DFT results

CaFe3Ti4O12 (Im-3) by HSE06 → volume 10.3 Å³ per atom
Sr2Ag3Al (Cm) by r2SCAN → coherence length without defects 2169 nm, London penetration depth without defects in r2SCAN 76 nm, product of λ and the phonons' mean square energy in r2SCAN 84 meV², logarithmic mean energy of the phonons that couple in r2SCAN 10.2 meV